Within B3LYP-D4/C-PCM, the third transition state in the aqueous cleavage of the Si-Sb bond of Si(OH)3-SbH2 (a cluster model of antimony-doped silicon) by F⁻ (3 further explicit waters, etchant at 1 mol/L, associative path; at this point: H transfer) is found to have a Si(central)–Sb(leaving) bond length of 4.302 Å and a magnitude of the imaginary wavenumber of 1212 1/cm.